Simulation summary

compound	symmetry	system	functional	remark	result
F_O defect in a-In-Ga-Zn-O with a cation ratio of In:Ga:Zn = 1:4:1	-	at an O site originally bonded to Ga at 1.81 Å, Ga at 1.93 Å, Ga at 1.94 Å	DD-PBE0	a learned potential made the glass; not checked against measurements; one site in one model	energy of the oxygen vacancy filling reaction with half a molecule of F2 (defect charge 0 unfilled and +1 filled, Fermi level at the conduction band minimum, negative if favoured) -3.96 eV; energy of the oxygen vacancy filling reaction with half a molecule of F2 (defect charge +2 unfilled and +1 filled, Fermi level at the conduction band minimum, negative if favoured) -5.82 eV
isolated Sc⁰–Lu⁰ atom pair	-	lowest electronic state found, head-on collision, by centre-of-mass energy	scalar-relativistic CCSD(T)	not checked against measurements	apsis of the collision at 1 eV 2.141 angstrom; apsis of the collision at 3 eV 1.889 angstrom; apsis of the collision at 10 eV 1.624 angstrom; apsis of the collision at 30 eV 1.354 angstrom; apsis of the collision at 100 eV 1.066 angstrom; apsis of the collision at 300 eV 0.833 angstrom
CH3C(CH3)CH3* dissociation to CH3C(CH2)CH3* + H* at the (0001) surface of ruthenium	-	-	optB88-vdW//rev-vdW-DF2	the same calculation in rev-vdW-DF2 missed its lab check; the saddle is mainly another motion than the bond's breaking	forward barrier Ea,fwd, referenced to the adsorbed reactant 0.41 eV
titanium nitride	Fm-3m	free-standing 0.64 nm thick (100) film, 3 atomic layers, with 5.6 O atoms/nm² adsorbed in an ordered layer on the top face	r²SCAN	not checked against measurements; partly reconstructed from the ideal cut	energy of adsorption per oxygen atom from 1/2 O2, negative when bound, neglecting zero-point vibrations -2.81 eV
Mn:ZrO2 in the antipolar Pbca phase, 9.38 cation% Mn, with compensating V_O on 4.69% of O sites	-	stress-free, one quasi-random Zr29Mn3O61 cell	LDA	not checked against measurements	shortest edge length of the pseudo-cubic unit cell 5.013 angstrom; intermediate pseudocubic lattice constant 5.073 angstrom; long-axis lattice parameter of the pseudocubic cell 5.135 angstrom
alpha-Al2O3	R-3c	vacancy of Al, charge -2, spin 1/2, about C1 symmetry, nucleus: Al with 6 O at 1.84 to 1.99 Å, 1.99 Å from the atom with the most spin	r²SCAN on HSE06 geometries	the isotropic part lacks core polarization	isotropic ²⁷Al HFCC -12.0 MHz; ²⁷Al anisotropic hyperfine constant b (A∥ = a + 2b) 0.70 MHz
V_O defect in the interface region of a-Al2O3 on a-In3GaZn2O8	-	2.1 Å into the amorphous Al2O3 from interface 2, total charge +2, reaction: H in the O vacancy + H on a nearby anion → the vacancy + H2	HSE06 + transition-state theory with a kT/h prefactor	one path at one site in one model; not checked against measurements	base-10 logarithm of the reverse rate constant (s⁻¹) including zero-point energy at 125 °C 3.2; base-10 logarithm of the reverse rate constant (s⁻¹) including zero-point energy at 400 °C 7.4
polar orthorhombic HfO2 (space group Pca2_1) with 12.5% of the cations replaced by In and 12.5% by Ta	-	stress-free, one quasi-random Hf24In4Ta4O64 cell	r²SCAN+rVV10	-	effective coordination number of In 6.5; mean bond length at In sites 2.191 angstrom; effective coordination number of Hf 6.7; mean bond length at Hf sites 2.130 angstrom; effective coordination number of Ta 6.5; mean bond length at Ta sites 2.041 angstrom
gaseous tmeda	-	10 Pa in 100 Pa of N2, tmeda: tetramethylethylenediamine	unimolecular rate theory on CCSD(T)//PBE0-D3(BJ)	the same calculation in ωB97M-V missed its lab check on main-group rates	decadic logarithm of the maximum total rate coefficient for single-step unimolecular decomposition in s⁻¹ at 100 °C -21.4; decadic logarithm of the maximum total rate coefficient for single-step unimolecular decomposition in s⁻¹ at 200 °C -12.4; decadic logarithm of the maximum total rate coefficient for single-step unimolecular decomposition in s⁻¹ at 300 °C -6.5; decadic logarithm of the maximum total rate coefficient for single-step unimolecular decomposition in s⁻¹ at 400 °C -2.4; temperature at which the upper bound on the total single-step unimolecular decomposition rate constant reaches 0.01 s⁻¹ 410 °C
SiO2 on (001) silicon (model 4)	-	Si atom (bonded to 3 Si at 2.33 Å; 0.0 Å from the defect's centre; 1.3 Å into the Si from the interface) at a Si dangling bond (backed by three Si, a centre of the Pb family) (charge 0; spin moment 1 μB; 1.3 Å into the Si from the interface) in a stack	HSE06	one small model of the interface	Si IAO charge (ground state) -0.12 e
otherwise bare Ge(001)-(2×1)	-	reaction GeH2* → Ge* + H2(g) (elimination from an adsorbed fragment; the group's H leaves with one of its own H atoms) bridging the two atoms of one dimer (Ge and Ge), 2.56 nm² cell	transition-state theory on RPBE//r²SCAN+rVV10	not checked against measurements; the surface rearranged as it relaxed	log k (base 10, s⁻¹), 300 °C 5.3; log k (base 10, s⁻¹), 400 °C 6.5; log k (base 10, s⁻¹), 500 °C 7.4
gaseous [La(SiMe3)3]2	-	-	PBE0-D3(BJ)	-	smallest La-Si interatomic distance, central atom to ligand 2.970 angstrom; d_max(La-Si), center to ligand 3.192 angstrom; intrinsic atomic orbital charge on the central La 0.48 e; Bader partial charge on the La centre 1.49 e; through-space distance between the two central atoms 3.068 angstrom